With SevenNet-l3i5 (machine-learned potential), we obtain for MgCd<sub>3</sub>Zn<sub>4</sub>O<sub>8</sub> (#166) an alloy formation enthalpy from the R-3m parent compounds MgZnO<sub>2</sub> and CdZnO<sub>2</sub> of 30.66 meV/atom.
With DFT-PBE, we obtain for the (110) surface of Ni2InSn (Fm-3m) (6.7 Å film) a surface energy per unit area of 0.61 J/m².